Simulation summary

Formula & Case & Theory & Remark & Result \\
\hline
Lu⁺ production in the gas phase through e⁻ + LuI → Lu⁺ + I + 2e⁻ & - & ωB97M-V//ωB97X-D3(BJ) & not checked against measurements; includes a large, rough spin-orbit shift & 0 K thermochemical limit for the reaction 9.20 eV \\
gas-phase reaction Ni(CO)3(NMe3) → Ni(CO)3 + NMe3 & - & PBE0-D3(BJ) & this method missed its lab check & ΔH$_{diss}$(298 K) of the bond 68.7 kJ mol⁻¹; reaction entropy at a temperature of 298 K and a pressure of 1 bar 169 J/(mol K) \\
two-atom system of uncharged C and Zn in free space & state: lowest found, energy reference: free atoms & scalar-relativistic ωB97M-V & not checked against measurements & energy relative to the separated atoms at R = 0.9 Å 43.39 eV; energy relative to the separated atoms at R = 1 Å 27.56 eV; energy relative to the separated atoms at R = 1.1 Å 17.25 eV; energy relative to the separated atoms at R = 1.2 Å 10.48 eV; energy relative to the separated atoms at R = 1.3 Å 6.029 eV; energy relative to the separated atoms at R = 1.4 Å 3.149 eV \\
L10 MgIn & - & DFT (PBEsol) & not checked against measurements & total EPC strength λ 0.479; transport e-ph coupling strength in the a direction, λ$_{tr}$,a 0.407; λ$_{tr}$,c 0.428; logarithmically averaged phonon energy ħω_log 10.4 meV \\
a Si dangling bond (backed by three C) with added F near the interface of nitrided SiO2 on the polar faces of 4H-SiC & 0.7 Å into the 4H-SiC from interface 1, the Si face, (0001), of 4H-SiC against nitrided SiO2 & HSE06 hybrid DFT & one site in one model & M$_{tot}$ (spin) for charge state 0 0.00 Bohr magnetons; nearest-neighbour distance of the F atom (F–Si), q = 0 1.597 angstrom; IAO atomic charge of F for the defect in charge state 0 -0.53 e \\
breakdown of Mo(PF$_{2}$)(PF$_{3}$) already adsorbed on molybdenum (110) into Mo(PF$_{3}$)* and PF$_{2}$* & - & harmonic transition-state theory on r2SCAN+rVV10//rev-vdW-DF2 & the same calculation in rev-vdW-DF2 missed its lab check on barriers & log10 of the forward rate constant in s⁻¹ at 200 °C 9.5; log10 of the forward rate constant in s⁻¹ at 300 °C 10.1; log10 of the forward rate constant in s⁻¹ at 400 °C 10.6; log10 k$_{b}$ (s⁻¹ per site, unit coverages) at 300 °C 10.7 \\
C at the asymmetric 52.2° grain boundary (3 -4 0)/(2 -11 10) (Σ75) in bcc W & lowest arrangement found, 2.66 solute atoms per nm² & r2SCAN meta-GGA & not checked against measurements & mean E$_{seg}$ per solute from the lowest-energy site in bulk W, negative if bound -2.68 eV \\
La-doped wurtzite Al$_{0.83}$Sc$_{0.17}$N with La on 4.17% of cation sites & σ = 0, single SQS configuration, Al$_{38}$Sc$_{8}$La$_{2}$N$_{48}$ & r2SCAN+rVV10 & the same calculation in HSE06 missed its lab check & computed E$_{gap}$ (counting any defect levels) 3.54 eV \\